First-principles data

Compound  Space group  Functional  Result
Co<sub>2</sub>MoNb<sub>2</sub>Ta  Fmm2  r2SCAN  DOS at E<sub>F</sub> with SOC 0.81 per eV per atom
Rb3U3GeSe8  R-3m  r2SCAN+rVV10  DOS at E<sub>F</sub> with SOC 0.29 per eV per atom
BIr<sub>2</sub>ScSi  I4mm  r2SCAN  DOS at E<sub>F</sub> with SOC 0.26 per eV per atom; spin-orbit-corrected cohesive energy E<sub>coh</sub> 6.44 eV atom⁻¹
AlC<sub>2</sub>SiTa<sub>4</sub>  P-6m2  r2SCAN  DOS at E<sub>F</sub> with SOC 0.29 per eV per atom; spin-orbit-corrected cohesive energy E<sub>coh</sub> 7.26 eV atom⁻¹
B<sub>2</sub>Ir<sub>5</sub>Sc<sub>3</sub>  P4/mbm  r2SCAN  DOS at E<sub>F</sub> with SOC 0.13 per eV per atom; spin-orbit-corrected cohesive energy E<sub>coh</sub> 6.58 eV atom⁻¹
AlPt<sub>2</sub>Sr  Pnma  r2SCAN  DOS at E<sub>F</sub> with SOC 0.33 per eV per atom
Pt<sub>2</sub>Ti  Cmcm  r2SCAN  DOS at E<sub>F</sub> with SOC 0.85 per eV per atom; spin-orbit-corrected cohesive energy E<sub>coh</sub> 5.89 eV atom⁻¹
Ca<sub>8</sub>Ir<sub>2</sub>Pd  Cm  r2SCAN  DOS at E<sub>F</sub> with SOC 0.62 per eV per atom